{"formula": "rhombohedral GaNi3Mg2(10-11)", "sg": "R-3m, #166", "case": "terminated by half a layer of Mg, with Ni2Ga beneath", "xc": "r2SCAN", "work function [eV]": 3.69}
{"formula": "Dy3InN", "sg": "Pm-3m", "case": "(100) surface, ending in Dy2N over DyIn", "xc": "r2SCAN", "work function [eV]": 3.18}
{"formula": "tetragonal Zn5Sc3(101)", "sg": "I4/mmm, #139", "case": "Sc-terminated, with Zn and Sc beneath", "xc": "r2SCAN", "work function [eV]": 3.21}
{"formula": "HfAu", "sg": "P4/nmm", "case": "(100) surface, ending in half a plane of HfAu over HfAu", "xc": "r2SCAN", "work function [eV]": 3.62}
{"formula": "monoclinic Bi4Rh7S4(001)", "sg": "C2/m, #12", "case": "terminated by half a layer of Rh, with Rh and 2 S beneath", "xc": "r2SCAN", "work function [eV]": 4.58}
{"formula": "PdAgAu2", "sg": "P4/mmm", "case": "(001) surface, ending in 2 Au over PdAg", "xc": "r2SCAN", "work function [eV]": 5.06}
{"formula": "orthorhombic Sn2Pt2VSc(001)", "sg": "Pmn21, #31", "case": "terminated by half a layer of Pt, with ScVSn2 beneath", "xc": "r2SCAN", "work function [eV]": 4.09}
{"formula": "trigonal Ti6O2N(0001)", "sg": "P-31m, #162", "case": "terminated by 2 O, with 3 Ti beneath", "xc": "r2SCAN", "work function [eV]": 4.44}